DFT results

compound	system	method	remark	defect formation energy E^f[X^q] for q = -1 [eV]
Cl on O's site in amorphous In-Zn oxide (In:Zn = 1:2)	mean over sites, Fermi level at the conduction band minimum, against ½Cl2 and ½O2	DD-PBE0	a learned potential made the glass; not checked against measurements; some of its traps are shallow in r2SCAN, and may ionise in a larger cell	2.57